We ran HSEsol on intermetallic Ti$_2$TaZn$_6$ in P6/mmm and found that its near-Fermi-level density of states (DOS, window half-width ≈ 0.2 eV) is 0.450 states/eV per atom.
When chlorine substituting for sulfur in CsSnTe$_2$S in P$\bar{1}$ (1 out of 6) is calculated with PET-OMAD-S+D3(BJ) (machine-learned potential), the substitutional energy is -0.57 eV.
When tin substituting for bismuth in barium bismuth oxide (Ba$_5$Bi$_2$O$_2$) in C2/m (1 out of 8) is calculated with PBEsol, the net μ$_{spin}$ per cell is 1 μB and the maximum local spin moment is 0.239 μB.
We ran HISS on Ba2LuTaO6 in Fm-3m and found that its calculated largest spacing between adjacent energy levels near the Fermi level is 5.888 eV and its calculated occupied-unoccupied gap is 5.888 eV.